Q: What does DFT (r2SCAN) give for WNb2S4Se2 (space group No. 8)?
A: The density of states within about 0.2 eV of the Fermi level is 0.617 states/eV per atom.

Task: estimate the DFT (r2SCAN) result for the (100) face of Pd3Ti (space group No. 139) (9.7 Å film).
Answer: mean distance to the nearest neighbour 2.666 Å, distance between the film's outermost nuclei 7.861 Å and shortest distance between two atoms 2.597 Å